DFT results

compound & system & method & remark & excess stress per surface in the direction of the 5.27 Å cell edge (positive values tensile) [N/m] & excess in-plane normal force per unit width per face perpendicular to the 5.27 Å cell edge (positive in tension) [N/m] & magnitude of the excess stress σ$_{xy}$ per face (x along the 5.27 Å cell edge) [N/m] \\
\hline
freestanding ZrO$_2$ membrane with (011) faces and 8 cation layers, derived from the polar oIII polymorph (Pca2_1) & polar c axis, coverage of 1 HF per 38 Å² on each face & r2SCAN+rVV10 & not checked against measurements; includes the effect of the field from its faces' net charge; it may have no barrier to the lower form; only metastable & -1.04 & 0.65 & 0.13 \\